Calculated properties

formation of [Au(C2H7NO)(H2O)3]³⁺ from [Au(H2O)4]³⁺ and C2H7NO in water with loss of H2O, ligand, in any protonation state: ethanolamine; PBE0-D3(BJ)/SMD//B3LYP-D4 with 12 explicit outer waters (remark: the same calculation in ωB97M-V/SMD missed its lab check; the method's mean absolute error on like measurements is 2.2 log units); base-10 logarithm of the binding constant K at 25 °C: 14.3
aqueous cleavage of the Ge-O bond of Ge(OH)3-OSiH3 (a cluster model of SiGe's oxide) by HF2⁻ with NH4⁺, associative reaction path, 1 M etchant as a preformed complex, 3 added explicit waters; PBE0-D3(BJ)/SMD//B3LYP-D4 (remark: this method missed its lab check); Gibbs energy change ΔG for forming the prereaction complex from the separated reactants at 25 °C: 11.0 kJ mol⁻¹; first transition-state free energy referenced to the reactants at infinite separation (germanium–fluorine bond formation, 25 °C): 30.5 kJ mol⁻¹; Gibbs energy change from the separated reactants to the first intermediate (adduct) at 25 °C: 10.8 kJ mol⁻¹; G_rel of intermediate 2 (adduct, 25 °C, reference: reactants at infinite separation): 22.1 kJ mol⁻¹; ΔG of the product complex vs. separated reactants (25 °C): -1.4 kJ mol⁻¹
gas-phase DI channel e⁻ + MnO2 → 2e⁻ + MnO⁺ + O; r2SCAN-D4//ωB97X-D3(BJ) (remark: not checked against measurements); thermodynamic energy threshold E_thr at 0 K: 13.64 eV
α-Ga2O3 (R-3c), Zr on Ga's site; HSE06 hybrid DFT; nearest-neighbor Zr-O distance (charge state +1): 2.00 Å; Zr dopant offset from the lattice site at q = +1: 0.05 Å
CO* → C* + O* on the Al-terminated (110) surface of Al3Ta; harmonic transition-state theory on RPBE//rev-vdW-DF2; log10(kf/s⁻¹) at 200 °C: 0.7; log10(kf/s⁻¹) at 300 °C: 2.7; log10(kf/s⁻¹) at 400 °C: 4.0; log10 of the reverse rate coefficient in s⁻¹ per surface site at 300 °C, for unit coverages of the reacting species: 0.2; log10 of the probability of reaction per surface impingement from the gas at 300 °C: -9.2
non-crystalline In–Ga–Zn oxide with [In]:[Ga]:[Zn] = 1:2:1, Ga atom (bonded to 4 O; to 5 O without the defect; 2.07 Å from the defect) at an O vacancy holding two H (charge +2; as one H on metal and a hydroxyl; the missing O was bonded to 2 In, 1 Ga and 1 Zn; nearest metals Zn at 2.0 Å, Ga at 2.1 Å, In at 2.5 Å, In at 2.9 Å and Ga at 3.2 Å); LAK on r2SCAN geometries (remark: such values missed their lab check; a learned potential made the glass); C_Q (e²qQ/h) of ⁷¹Ga: 13.7 MHz
the reaction SiCl2CH3* → SiClCH3* + Cl* on Co(0001); harmonic transition-state theory on r2SCAN+rVV10//rev-vdW-DF2 (remark: the same calculation in rev-vdW-DF2 missed its lab check on barriers); log10(kf/s⁻¹) at 200 °C: 12.4; log10(kf/s⁻¹) at 300 °C: 12.4; log10(kf/s⁻¹) at 400 °C: 12.4; log10 of the reverse rate coefficient in s⁻¹ per surface site at 300 °C, for unit coverages of the reacting species: 7.3
amorphous InGaZnO4 (cooled at 3 K/ps), In atom (neighbours O at 2.06, 2.15, 2.23, 2.25, 2.27 and 2.33 Å; nearest metal Ga at 2.96 Å; 2.87 Å from the defect) at interstitial H (charge 0; as H on metal; nearest metals Zn at 1.7 Å, Ga at 2.2 Å, Ga at 2.7 Å, In at 2.9 Å and Zn at 3.2 Å); HSE06 on r2SCAN geometries (remark: a learned potential made the glass; this method's Ga and In couplings were 30 to 70% too small in two measured radicals; the isotropic part lacks core polarization; this form is never the stable one in HSE06); A_iso(¹¹⁵In): -42.7 MHz; A_min(¹¹⁵In) (hyperfine principal value of smallest magnitude): -41.4 MHz; A_mid(¹¹⁵In) (hyperfine principal value of intermediate magnitude): -42.3 MHz; ¹¹⁵In A-tensor principal value (largest by absolute value): -44.4 MHz
gas-phase dissociative electron attachment e⁻ + SnCl3(StBu) → SnCl3⁻ + StBu; ωB97M-V//ωB97X-D3(BJ) (remark: not checked against measurements); thermodynamic energy threshold E_thr at 0 K: -1.23 eV
one Ir atom on free-standing monolayer 1H-MoS2 with one S vacancy in the upper face, at 6% biaxial tension; r2SCAN+rVV10 (remark: this method missed its lab check); binding energy at the most stable site, relative to the free atom (positive = bound): 6.02 eV; transition-state energy for penetration relative to the free atom: -4.92 eV; energy of the Ir atom at its global minimum site, bulk Ir as reference: 1.57 eV; transition-state energy for passing through the sheet, relative to bulk Ir: 2.67 eV
an adatom of Br on free-standing monolayer h-BN; rev-vdW-DF2 (remark: the conduction band edge is a weakly bound state; its spin or shape changed in this method; such values missed their lab check); trap depth Ec − Et (+1/0): 5.19 eV
isolated neutral Ti–Cs atom pair, most stable electronic state found, E = 0 for the dissociated atoms; scalar-relativistic r2SCAN (remark: not checked against measurements; r2SCAN's free Ti atom has a configuration that isn't the lowest in CCSD(T)); pair interaction energy at an interatomic distance of 2.8 Å: -0.323 eV
a-In-Zn-O (cation ratio In:Zn = 1:1), O atom (bonded to 2 In and 1 Zn; 2.82 Å from the defect) at an O vacancy (charge +2; the missing O was bonded to 3 In and 2 Zn; nearest metals In at 2.0 Å, In at 2.4 Å, Zn at 2.5 Å, Zn at 2.7 Å and In at 2.7 Å); HSE06 on r2SCAN geometries (remark: such values missed their lab check; a learned potential made the glass); ¹⁷O quadrupolar coupling constant C_Q: 4.02 MHz
an isolated pair of neutral Br and Ba atoms, lowest electronic state found, relative to the separate atoms; scalar-relativistic CCSD(T) (remark: not checked against measurements); pair interaction energy at an interatomic distance of 2 Å: 4.045 eV; pair interaction energy at an interatomic distance of 2.2 Å: -0.345 eV; pair interaction energy at an interatomic distance of 2.4 Å: -2.560 eV
MoF3(ads) → MoF2(ads) + F(ads) on the Mo(110) surface; RPBE//rev-vdW-DF2 (remark: this method puts whole depositions too far uphill); reaction energy relative to isolated adsorbed species, without coadsorbate interactions: -0.25 eV
gaseous AgCl(N2), name: chloro(dinitrogen)silver; binary-encounter-Bethe (BEB) theory on Hartree-Fock orbitals with an ωB97M-V threshold (remark: not checked against measurements; Hartree-Fock's electronic state may differ from DFT's); peak value of the total electron ionisation cross-section Q_ion: 11.0 Å²; electron energy at the peak of the ionisation cross section: 80 eV
amorphous In-Ga-Zn oxide (In:Ga:Zn = 10:1:1), O atom (bonded to 4 In; 3.85 Å from the defect) at an O vacancy holding two H (charge +2; as one H on metal and a hydroxyl; the missing O was bonded to 3 In; nearest metals In at 1.8 Å, In at 2.3 Å, In at 2.3 Å, In at 3.2 Å and In at 3.6 Å); r2SCAN meta-GGA (remark: not checked against measurements; a learned potential made the glass; without the cell's charged background, about 0.2 eV higher per unit of positive charge; with the core hole its sign may differ); O 1s BE shift (initial state only) vs. mean O BE of the defect-free film: 0.11 eV; initial-state contribution to the O 1s binding energy shift, referenced to the same atom with no defect present: 0.51 eV
F occupying the oxygen site in amorphous 5:1:6 In-Ga-Zn oxide; DD-PBE0 (remark: a learned potential made the glass; not checked against measurements; the sites that gave a value needn't be typical); site-to-site standard deviation of the oxygen vacancy filling energy (from ½F2, charge +2 → +1, EF at the conduction band minimum): 0.41 eV
bare Ru(0001), surface Ru atom (bonded to 9 Ru, and to N of the adsorbate; 0.1 Å above the adsorbate-free surface's top heavy atom) beside intact adsorbed NH3, coverage 0.99 per nm²; r2SCAN on r2SCAN+rVV10 geometries; ground-state q_Bader(Ru): 0.11 e; Bader charge of Ru with the core hole (hole charge included): -0.18 e
W(110) (clean surface), ordered monolayer of the phosphonic acid C6H7O3P (R-PO(OH)2 → RPO3* + H2, R = phenyl); r2SCAN+rVV10 on rev-vdW-DF2 geometries (remark: this kind of calculation missed its lab check); surface coverage that minimizes the energy per molecule (out of 3.54, 4.04 and 4.72): 4.72 molecules/nm²
wurtzite aluminium nitride, V_N–H_i complex, charge +1, spin 1/2, about C1 symmetry, nucleus: Al with 3 N at 1.85 to 1.89 Å, with the most spin; PBEsol on HSE06 geometries (remark: this charge is never the stable one; the isotropic part lacks core polarization); ²⁷Al isotropic hyperfine coupling constant: 243 MHz; axial hyperfine coupling constant b of ²⁷Al with A∥ = a + 2b: 21.3 MHz
the gas-phase dissociative ionization e⁻ + C5F10O → CF3C(O)C(CF3)2 + F⁺ + 2 e⁻, parent molecule: perfluoro(3-methyl-2-butanone); B2GP-PLYP-D3(BJ)//ωB97X-D3(BJ) (remark: this method's mean absolute error is over its lab check's limit); thermodynamic energy threshold E_thr at 0 K: 21.76 eV
elementary step Hf(CH2)* + * → Hf* + CH2* on HfN(100) (Hf/N termination); rev-vdW-DF2 (remark: this method missed its lab check; the program warned about an electronic state); intrinsic activation energy of the surface step, from the adsorbed reactant: 2.03 eV
monoclinic zirconium oxide, Ge_Zr, charge +1, spin 1/2, about C1 symmetry, nucleus: Zr with 7 O at 2.02 to 2.29 Å, 2.14 Å from the atom with the most spin; PBEsol on HSE06 geometries (remark: the isotropic part is numerically unsure by about 3 MHz; the isotropic part lacks core polarization); ⁹¹Zr Fermi contact term A_iso: 9.35 MHz
Hf(NEt2)4 adsorbed on bare TiN(100), molecularly adsorbed at 0.56 per nm²; rev-vdW-DF2; shortest interfacial Hf-N bond, adsorbate Hf to substrate N: 2.66 Å
exchange reaction PtCl2(CO)2(g) + Zn(C2H5)2(g) → Pt(C2H5)Cl(CO)2(g) + Zn(C2H5)Cl(g); ωB97X-D3(BJ); ΔSr(T = 298 K, P = 1 bar): -0.2 J/(mol K); change in zero-point energy on reaction: 3.7 kJ mol⁻¹
regular O atom near the interface of amorphous Al2O3 on β-Ga2O3(-201), 3.4 Å into the amorphous Al2O3 from interface 1, total charge +1, reaction: O-H → H on another O, sought towards the channel's middle; HISS (remark: one path at one site in one model; not checked against measurements); reverse barrier: 0.12 eV
gaseous MnI(CO)5⁺, doublet, cation of: pentacarbonyliodomanganese; B2GP-PLYP-D3(BJ)//ωB97X-D3(BJ); electronic energy of the sextet relative to the doublet: 0.56 eV
non-crystalline In–Ga–Zn oxide with [In]:[Ga]:[Zn] = 5:1:3, H atom (neighbours In at 1.84 Å (which has 4 O), In at 1.91 Å (5 O); nearest O at 2.52 and 2.77 Å) at an O vacancy holding one H (charge 0; as H on metal; the missing O was bonded to 2 In, 1 Ga and 1 Zn; nearest metals In at 2.0 Å, In at 2.0 Å, In at 2.6 Å, In at 3.3 Å and Ga at 3.5 Å); LAK on r2SCAN geometries (remark: not checked against measurements; a learned potential made the glass; the structure isn't a minimum in HSE06; it may ionize in a larger cell; this form is never the stable one in HSE06); ¹H a_iso: 29.6 MHz; weakest principal hyperfine coupling to the hydrogen-1 nucleus: 28.2 MHz; second-strongest principal hyperfine coupling to the hydrogen-1 nucleus: 28.5 MHz; largest-magnitude principal value of the ¹H hyperfine tensor: 32.2 MHz
elemental silicon-I, Cu_Si, charge -2, spin 1/2, about Cs symmetry, nucleus: Si with 4 Si at 2.36 to 2.37 Å, 2.37 Å from the atom with the most spin, mean of 2 alike; DD-PBE0 on HSE06 geometries (remark: the isotropic part lacks core polarization); isotropic part of the ²⁹Si hyperfine tensor: -12.3 MHz; ²⁹Si anisotropic HFCC A_aniso (A∥ = A_iso + 2A_aniso): -2.49 MHz
perovskite SrTiO3 with 1 Sr replaced by Mg in a supercell of 8 formula units, stress-free, space group Amm2, pseudocubic axes a ≤ b ≤ c; DFT (PBEsol) (remark: not checked against measurements; omits the quantum motion that keeps real SrTiO3 non-polar; includes local shifts around the defects); average a-axis polar displacement of titanium atoms: 0.000 Å; average b-axis polar displacement of titanium atoms: 0.115 Å; c component of the average Ti polar displacement: 0.115 Å
amorphous SiO2 with 4.1 OH per nm², H2 adsorbed on a full inhibitor layer of benzotriazole (bound by benzotriazole + OH* → C6H4N3* + H2O; 2.1 per nm²), 1.45 nm² cell; HSE06-D3(BJ)//r2SCAN+rVV10 (remark: r2SCAN+rVV10 missed its lab check on layers' densities and losses; one patch of a glass that a learned potential made; the slab has a lower form); E_ads of the molecule (negative = bound): -0.08 eV